At the GGA-PBEsol level, AlCuRu [F-43m] shows a lowest optical phonon at the zone centre (negative if imaginary) of 222.4 cm⁻¹.
At the Tersoff (force field) level, zinc-blende GaAs [F-43m] (ε_biax = +2% in the (110) plane) shows a lowest optical phonon at the zone centre (negative if imaginary) of 334.2 cm⁻¹.
At the EAM (force field) level, TaW3 [R-3m] (remark: doubtful: it relaxed to a cell whose proportions differ from the given one's by over 8%) shows a lowest optical phonon at the zone centre (negative if imaginary) of 54.93 cm⁻¹.
According to PET-OMat-S (machine-learned potential), VZrHf2 [Imm2] has a lowest optical phonon at the zone centre (negative if imaginary) of 69.76 cm⁻¹.
According to GGA-PBE, MoNb [Cmmm] (ε_biax = +1.5% in the (100) plane) has a lowest optical phonon at the zone centre (negative if imaginary) of 183.2 cm⁻¹.
According to SevenNet-l3i5 (machine-learned potential), SnMgN2 [P3m1] has a lowest optical phonon at the zone centre (negative if imaginary) of 122.0 cm⁻¹.
According to r²SCAN, Al2NP [P3m1] (under 10 GPa) has a lowest optical phonon at the zone centre (negative if imaginary) of 72.17 cm⁻¹.
At the PBE+D3 level, K4Cl3Br [R-3m] shows a lowest optical phonon at the zone centre (negative if imaginary) of 46.24 cm⁻¹.
At the MACE-MPA-0+D3(BJ) (machine-learned potential) level, AlInO3 [R3m] shows a lowest optical phonon at the zone centre (negative if imaginary) of 56.27 cm⁻¹.
According to PET-MAD-S 1.6+D3(BJ) (machine-learned potential), PbSi2C3 [Imm2] has a lowest optical phonon at the zone centre (negative if imaginary) of 153.2 cm⁻¹.
At the GGA-PBE level, Al4P3As [Amm2] (ε_biax = -3.6% in the (001) plane) shows a lowest optical phonon at the zone centre (negative if imaginary) of 76.75 cm⁻¹.
According to MACE-MPA-0 (machine-learned potential), ZrO2 [Pbcn] has a lowest optical phonon at the zone centre (negative if imaginary) of 118.0 cm⁻¹.
At the MACE-MPA-0 (machine-learned potential) level, AlGaInAs3 [P3m1] shows a lowest optical phonon at the zone centre (negative if imaginary) of 45.23 cm⁻¹.
At the r²SCAN level, TiHfPb2O6 [I4mm] shows a lowest optical phonon at the zone centre (negative if imaginary) of -27.30 cm⁻¹.
According to GGA-PBEsol, CsHClF [Ima2] (ε_biax = -1% in the (010) plane) has a lowest optical phonon at the zone centre (negative if imaginary) of 37.03 cm⁻¹, a mean electronic relative permittivity of 2.390 and a long-wavelength refractive index (mean over directions) of 1.546.
At the SevenNet-0 (machine-learned potential) level, cubic SrF2 shows a lowest optical phonon at the zone centre (negative if imaginary) of 194.6 cm⁻¹.
At the GGA-PBE level, InBPSb [Pmm2] shows a lowest optical phonon at the zone centre (negative if imaginary) of 48.98 cm⁻¹.
At the SevenNet-l3i5 (machine-learned potential) level, NaO [Immm] shows a lowest optical phonon at the zone centre (negative if imaginary) of 154.6 cm⁻¹.
At the LDA level, dyscrasite (Ag3Sb) [Pmm2] shows a lowest optical phonon at the zone centre (negative if imaginary) of 70.43 cm⁻¹.
According to PET-OMat-S (machine-learned potential), NiCoRu2 [P4/mmm] has a lowest optical phonon at the zone centre (negative if imaginary) of 152.3 cm⁻¹.
At the AM05 level, GeSi7 [Pmm2] shows a lowest optical phonon at the zone centre (negative if imaginary) of 104.3 cm⁻¹.
At the PET-OMat-S (machine-learned potential) level, CrTi2C2N [I4mm] shows a lowest optical phonon at the zone centre (negative if imaginary) of 164.7 cm⁻¹.
According to LDA, SiGeC2 [P-6m2] (ε_biax = -2.25% in the (10-10) plane) has a lowest optical phonon at the zone centre (negative if imaginary) of 44.24 cm⁻¹.
According to PET-OMat-S (machine-learned potential), Sc4Se3S [Pm-3m] has a lowest optical phonon at the zone centre (negative if imaginary) of -31.73 cm⁻¹.